Computed values

- La3FeGe in No. 99, at the lattice parameters of La3FeSn: DFT-r2SCAN (remark: doubtful) mean distance to the closest neighbouring atom 2.685 Å
- Pb3Nb2O8 in No. 166, at the lattice parameters of Ba3Nb2O8: DFT-HSE06 mean distance to the closest neighbouring atom 1.971 Å, average first-shell bond length around the Pb site 2.599 Å
- 2H-tin disulfide, shear strain of +0.75% between the [1-100] and [0001] directions: r²SCAN+D3(BJ) mean distance to the closest neighbouring atom 2.568 Å, minimum first-shell distance around S 2.568 Å, longest S–X distance (X = first-shell neighbor) 2.570 Å
- TaNb4Mo in No. 65, [100] axis strained by +2%, remaining dimensions unchanged: DFT-r2SCAN mean distance to the closest neighbouring atom 2.809 Å, minimum first-shell distance around Nb 2.784 Å, longest Nb–X distance (X = first-shell neighbor) 3.330 Å
- carbon (C) in No. 166, shear strain of +1.2% between the [1-100] and [0001] directions: r²SCAN+rVV10 mean distance to the closest neighbouring atom 1.418 Å, minimum first-shell distance around C 1.418 Å, longest C–X distance (X = first-shell neighbor) 1.418 Å
- SrAl2B2O7 in No. 155, at the lattice parameters of CaAl2B2O7: DFT-r2SCAN mean distance to the closest neighbouring atom 1.527 Å, ⟨d_NN⟩ (Sr site, 6-fold coordination) 2.463 Å
- Zr4WCr in P4/mmm, on the lattice of Ta4WCr: DFT-r2SCAN mean distance to the closest neighbouring atom 2.721 Å, ⟨d_NN⟩ (Zr site, 14-fold coordination) 2.978 Å
- NiRh2 in No. 71, at the lattice parameters of IrRh2: DFT-r2SCAN mean distance to the closest neighbouring atom 2.662 Å, ⟨d_NN⟩ (Ni site, 12-fold coordination) 2.693 Å
- HfTaNbCu in No. 216, at the lattice parameters of HfTaNbIr: DFT-r2SCAN mean distance to the closest neighbouring atom 2.819 Å, ⟨d_NN⟩ (Cu site, 8-fold coordination) 2.819 Å
- AlHI in No. 71, at the lattice parameters of InHI: DFT-PBEsol mean distance to the closest neighbouring atom 2.197 Å, ⟨d_NN⟩ (Al site, 9-fold coordination) 3.288 Å
- Al2BN2P in No. 44, at the lattice parameters of Ga2BN2P: DFT-r2SCAN mean distance to the closest neighbouring atom 1.806 Å, ⟨d_NN⟩ (Al site, 3-fold coordination) 1.954 Å
- TlSrFCl2 in No. 11, at the lattice parameters of TlCdFCl2: r²SCAN+rVV10 mean distance to the closest neighbouring atom 2.525 Å, average first-shell bond length around the Sr site 2.231 Å